DFT results

Within rSCAN, HfZr5GaSb2 (space group Amm2) is found to have an electronic DOS in a window of about ±0.4 eV centered on the Fermi energy of 0.410 states/eV per atom.